First-principles data

When HfTiNi6 (P-6m2) is calculated with r²SCAN, the formation energy is -0.46 eV per atom.